DFT results

Calculations on a Zn atom (neighbours O at 1.88, 1.93 and 2.02 Å; nearest metal In at 2.79 Å; 2.87 Å from the defect) at an O vacancy holding one H (charge 0; as H on metal; the missing O was bonded to 2 In and 1 Zn; nearest metals Zn at 2.0 Å, In at 2.1 Å, In at 2.6 Å, Zn at 2.8 Å and Zn at 3.0 Å) in amorphous ternary oxide containing indium and zinc in a mole ratio of 1 to 5 with HSE06 on r2SCAN geometries (remark: not checked against measurements; a learned potential made the glass; it may ionize in a larger cell; the isotropic part lacks core polarization; this form is never the stable one in HSE06) yield an A_iso(⁶⁷Zn) of 205 MHz, a smallest-magnitude principal value of the ⁶⁷Zn hyperfine tensor of 193 MHz, an intermediate-magnitude ⁶⁷Zn A-tensor principal component of 197 MHz and a zinc-67 principal hyperfine parameter A of largest magnitude of 227 MHz.
With r2SCAN+rVV10, we obtain for the reaction O-GeCl3* + NH3 → O-GeCl2(NH2)* + HCl (co-reactant's ligand exchange; following O-H* + GeCl4 → O-GeCl3* + HCl; the grafted Ge is bonded to one O of the surface) on OH-terminated α-cristobalite SiO2(101) with 4.9 OH nm⁻² as single silanols (slab area 1.63 nm² per cell) a saddle-point distance R(Ge···N) of the bond formed in the reaction of 1.87 Å, a saddle-point distance R(H···O) of the bond formed in the reaction of 1.18 Å, a saddle-point distance R(H···Cl) of the bond formed in the reaction of 1.59 Å, a saddle-point distance R(N···H) of the bond broken in the reaction of 1.31 Å, a saddle-point distance R(O···H) of the bond broken in the reaction of 1.17 Å and a saddle-point distance R(Ge···Cl) of the bond broken in the reaction of 4.00 Å.
Calculations on an O atom (bonded to 3 In and 1 Ga; 3.97 Å from the defect) at interstitial H (charge +1; as a hydroxyl; nearest metals In at 2.7 Å, In at 2.7 Å, In at 2.8 Å, In at 2.9 Å and In at 3.0 Å) in amorphous In-Ga oxide (In:Ga = 3:1) with LAK on r2SCAN geometries (remark: such values missed their lab check; a learned potential made the glass; includes a lasting rearrangement of the glass; the sign means little, as η is near 1) yield an electric quadrupole coupling constant C_Q of the O-17 nucleus of -1.95 MHz.
Calculations on a Cr-on-Mg substitution (Cr_Mg) in magnesium monoxide (charge state 0, S = 2, approximate D4h symmetry) with PBEsol on HSE06 geometries yield a total spin population on the Cr atoms of 3.57 electrons, a total spin population on the Mg atoms of 0.07 electrons and a total spin population on the O atoms of 0.37 electrons.
Calculations on an O vacancy with added N near the interface of SiO2 on Si0.75Ge0.25(001) strained to Si (at a depth of 0.3 Å in the Si0.75Ge0.25 from interface 1) with DFT-HSE06 (remark: one site in one model; this method missed its lab check) yield an isotropic 14N hyperfine splitting constant of the atom bearing the most spin density, in the 0 charge state of 9.4 MHz.
With ωB97M-V//ωB97X-D3(BJ), we obtain for the gas-phase ligand-exchange reaction SiHCl3 + SnCl4 → SiCl4 + SnHCl3 (remark: not checked against measurements) a heat of reaction ΔH at 298 K of -20.5 kJ mol⁻¹, a molar Gibbs energy change on reaction at 100 °C and a pressure of 1 bar of -19.8 kJ mol⁻¹, a molar Gibbs energy change on reaction at 200 °C and a pressure of 1 bar of -19.9 kJ mol⁻¹, a molar Gibbs energy change on reaction at 300 °C and a pressure of 1 bar of -20.2 kJ mol⁻¹ and a molar Gibbs energy change on reaction at 400 °C and a pressure of 1 bar of -20.5 kJ mol⁻¹.
With DFT-PBEsol, we obtain for the band of the bend of OH bonded to Hf (one mode per cell) at the reacting site after the step O-H* + RuCp2 → O-Ru(C5H5)* + CpH on OH-covered monoclinic HfO2(-111) (2.3 terminal OH nm⁻², 2.3 bridging OH nm⁻²) (supercell cross-section 1.3 nm²) (remark: not checked against measurements; the product may have lower forms; rough, from few k-points) an absolute IR intensity A per cell (E ∥ surface, both directions summed) of 48 km/mol.
With DFT-r2SCAN, we obtain for the P–H complex (P_In–H_i) in indium monophosphide (charge +1, C3v symmetry, atom: the defect's P, with 3 P as neighbours) (remark: further local modes may be missing) an ω_E (stiffest axis, all other atoms clamped) of 292 cm-1, a second-highest vibrational wavenumber from the single-atom partial Hessian (all other atoms frozen) of 292 cm-1 and a lowest principal Einstein frequency of the atom with the rest of the lattice held fixed of 271 cm-1.